DFT results

RbTeTl in Pnma, #62, Tl<sub>Rb</sub><sup>0</sup> center, supercell size: 24 atoms, reference: pure elements
functional: PET-MAD-S 1.6 (machine-learned potential)
defect formation energy: 1.5 eV

siderite (FeCO3) in R-3c
functional: hybrid DFT (HSE06)
net magnetization: 0.8 μB/atom

AlSiTi in Pm, #6
functional: AM05
near-Fermi-level density of states (DOS, window half-width ≈ 0.4 eV): 0.482 states/eV per atom

Sn4GeS5Se5 in P3m1, Cl substituting for S (site 5 of 5), 20% Cl
functional: PBE+D3(BJ)
lattice parameter a: 3.724 Å
lattice parameter c: 29.50 Å
⟨d<sub>NN</sub>⟩ (dopant site, 3-fold coordination): 2.833 Å
volumetric strain based on volume per atom: 1.585 %